First-principles data

At the GFN1-xTB (tight binding) level, Pd6Cu in R-3 shows an elastic stiffness constant C44 of 13.29 GPa, a Poisson's ratio νH in the Hill approximation of 0.446, a speed of sound (longitudinal, polycrystalline) of 3.836 km/s, a speed of sound (shear waves, polycrystal) of 1.202 km/s and a Debye temperature (elastic) of 163.6 K.

According to SevenNet-l3i5 (machine-learned potential), Lu6TeO12 in R-3 has an elastic stiffness constant C44 of 83.10 GPa, a Poisson's ratio νH in the Hill approximation of 0.294, a speed of sound (longitudinal, polycrystalline) of 5.285 km/s, a speed of sound (shear waves, polycrystal) of 2.856 km/s and a Debye temperature (elastic) of 404.3 K.

At the MACE-MPA-0 (machine-learned potential) level, Ti2CrAg in P4/mmm (remark: doubtful: it relaxed to a cell whose proportions differ from the given one's by over 8%) shows an elastic stiffness constant C44 of 36.00 GPa, a Poisson's ratio νH in the Hill approximation of 0.344, a speed of sound (longitudinal, polycrystalline) of 4.850 km/s, a speed of sound (shear waves, polycrystal) of 2.363 km/s and a Debye temperature (elastic) of 316.2 K.

According to MACE-MPA-0 (machine-learned potential), Fe3Co4Pt3 in P3m1 has an elastic stiffness constant C44 of 46.61 GPa, a Poisson's ratio νH in the Hill approximation of 0.361, a speed of sound (longitudinal, polycrystalline) of 4.605 km/s, a speed of sound (shear waves, polycrystal) of 2.149 km/s and a Debye temperature (elastic) of 305.7 K.

According to PET-OMAD-S+D3(BJ) (machine-learned potential), Mg3SSe2 in P3m1 has an elastic stiffness constant C44 of 9.76 GPa, a Poisson's ratio νH in the Hill approximation of 0.390, a speed of sound (longitudinal, polycrystalline) of 4.756 km/s, a speed of sound (shear waves, polycrystal) of 2.020 km/s and a Debye temperature (elastic) of 235.3 K.

At the DFT-LDA level, B2 PdAl in Pm-3m shows an elastic stiffness constant C44 of 92.31 GPa, a Poisson's ratio νH in the Hill approximation of 0.359, a speed of sound (longitudinal, polycrystalline) of 5.672 km/s, a speed of sound (shear waves, polycrystal) of 2.662 km/s and a Debye temperature (elastic) of 371.8 K.

According to MACE-MPA-0 (machine-learned potential), ScTaCoZn in P4mm has an elastic stiffness constant C44 of 45.05 GPa, a Poisson's ratio νH in the Hill approximation of 0.371, a speed of sound (longitudinal, polycrystalline) of 4.030 km/s, a speed of sound (shear waves, polycrystal) of 1.823 km/s and a Debye temperature (elastic) of 244.0 K.

At the SevenNet-l3i5 (machine-learned potential) level, WMoRu2 in P4/mmm shows an elastic stiffness constant C44 of 109.5 GPa, a Poisson's ratio νH in the Hill approximation of 0.386, a speed of sound (longitudinal, polycrystalline) of 5.197 km/s, a speed of sound (shear waves, polycrystal) of 2.240 km/s and a Debye temperature (elastic) of 305.7 K.

According to PET-MAD-S 1.6+D3(BJ) (machine-learned potential), KInI3 in R3 has an elastic stiffness constant C44 of 7.20 GPa, a Poisson's ratio νH in the Hill approximation of 0.343, a speed of sound (longitudinal, polycrystalline) of 2.282 km/s, a speed of sound (shear waves, polycrystal) of 1.117 km/s and a Debye temperature (elastic) of 107.1 K.

At the DFT (PBEsol) level, PbTi2SnO6 in Fm-3m shows an elastic stiffness constant C44 of 95.17 GPa, a Poisson's ratio νH in the Hill approximation of 0.285, a speed of sound (longitudinal, polycrystalline) of 6.655 km/s, a speed of sound (shear waves, polycrystal) of 3.650 km/s and a Debye temperature (elastic) of 529.6 K.

At the MACE-MPA-0 (machine-learned potential) level, Sc6O6SeS2 in P-31m shows an elastic stiffness constant C44 of 83.74 GPa, a Poisson's ratio νH in the Hill approximation of 0.256, a speed of sound (longitudinal, polycrystalline) of 7.558 km/s, a speed of sound (shear waves, polycrystal) of 4.330 km/s and a Debye temperature (elastic) of 593.0 K.

According to SevenNet-l3i5 (machine-learned potential), PdAu2Sn4 in R-3m has an elastic stiffness constant C44 of 9.13 GPa, a Poisson's ratio νH in the Hill approximation of 0.439, a speed of sound (longitudinal, polycrystalline) of 2.954 km/s, a speed of sound (shear waves, polycrystal) of 0.972 km/s and a Debye temperature (elastic) of 114.5 K.